- product complex of the gas-phase protolysis Ru(MeCp)2 + N2H4 → Ru(NH2NH)(MeCp) + MeCpH, singlet; MeCpH: 1-methylcyclopentadiene: PBE0-D3(BJ)//ωB97X-D3(BJ) (remark: not checked against measurements) enthalpy relative to the separated reactants at 298 K 112.0 kJ mol⁻¹
- amorphous Ga2O3, O atom (bonded to 3 Ga at 1.82 to 1.93 Å) (the 3rd highest in coupling of 3 such), defect-free, quenched sample 5: DFT (r2SCAN) (remark: such values missed their lab check; a learned potential made the glass) C_Q (e²qQ/h) of ¹⁷O 4.49 MHz, electric-field-gradient (EFG) asymmetry η 0.68
- layer of (100)-oriented o-Hf<sub>0.5</sub>Zr<sub>0.5</sub>O<sub>2</sub> with an amorphous SiO<sub>2</sub> underlayer, added F atom (bonded to 1 Hf at 2.11 Å and 1 Zr at 2.16 Å with an angle of 125°; 0.7 Å into the orthorhombic Hf0.5Zr0.5O2 from the interface) at an O vacancy with added F (charge -1; 0.7 Å into the orthorhombic Hf0.5Zr0.5O2 from the interface) in a stack: HSE06 ΔSCF (remark: atoms' shifts narrowly missed their lab check; one small model of the interface; the alloy is an ordered stand-in) core-level F 1s binding energy (from the valence band maximum of orthorhombic Hf0.5Zr0.5O2, calibrated to one measured line) 681.85 eV
- CH2CH2OH adsorbed on Ru(0001) precovered with 0.6 cymene per nm², 1.59 nm² cell, cymene: p-cymene: r2SCAN+rVV10//rev-vdW-DF2 (remark: the same calculation in rev-vdW-DF2 missed its lab check on clean surfaces; the clean surface's cell may differ in width) change in adsorbate binding energy from the clean surface (positive = weakened, negative = strengthened) 0.23 eV
- amorphous indium zinc oxide with an atomic In:Zn ratio of 5:1, O atom (neighbours In at 2.09 Å (which has 5 O), In at 2.19 Å (5 O), In at 2.25 Å (6 O)), defect-free, quenched sample 5: LAK ΔSCF on r2SCAN geometries (remark: not checked against measurements; a learned potential made the glass) core-electron binding energy shift ΔCEBE of O 1s from the O mean in the defect-free film -0.35 eV
- OH-terminated α-cristobalite SiO<sub>2</sub>(101) with 4.9 single Si-OH groups per nm², band of the O-H stretch of OH bonded to Zr (the 3rd highest in wavenumber of 3 such; one mode per cell) at the reacting site before the step Zr-O-H* + HfCl4 → Zr-O-HfCl3* + HCl (earlier: ZrCl4 binds at O-H and loses Cl as HCl, then H2O replaces the grafted group's Cl with OH, releasing HCl (three times)), 1.6 nm² cell: DFT-PBEsol (remark: not checked against measurements; rough, from few k-points) IR band intensity per simulation cell (sum over both field directions parallel to the surface) 55 km/mol
- amorphous InGaZnO<sub>4</sub> cooled from the melt at 3 K/ps, In atom (neighbours O at 2.04, 2.07, 2.10, 2.24, 2.30 and 2.62 Å; nearest metal Ga at 2.95 Å; 3.1 Å from the defect) at interstitial H (charge +1; as a hydroxyl; nearest metals Ga at 2.5 Å, In at 2.7 Å, Ga at 2.9 Å, In at 3.1 Å and Zn at 3.1 Å): DFT (r2SCAN) (remark: not checked against measurements; a learned potential made the glass; without the cell's charged background, about 0.2 eV higher per unit of positive charge; with the core hole its sign may differ) ΔE<sub>B</sub>(In 1s, initial state) with respect to the pristine-film In average 0.12 eV, defect-induced initial-state shift in the In 1s binding energy of the same atom 0.52 eV
- Hf<sub>2</sub>Si<sub>2</sub>O<sub>5</sub>N<sub>2</sub> (amorphous), reaction Hf-N + H2 → Hf-H + H-N of one molecule with one Hf-N bond, at one 2.46 Å bond picked as typical, with the attacked Hf bonded to 5 O and 3 N, and the leaving N to 1 Si and 3 Hf at angles of 94°, 94° and 127° to the bond, in the product: r2SCAN+rVV10 (remark: a learned potential made the glass; other bonds change too) interatomic distance from the attacked Hf center to the leaving-group N 3.71 angstrom, Hf–H distance (attacked atom to the molecule's attacking atom) 1.88 angstrom, H(attacking)–H(transferred) distance 3.20 angstrom, internuclear distance r from the migrating H to the leaving-group N 1.04 angstrom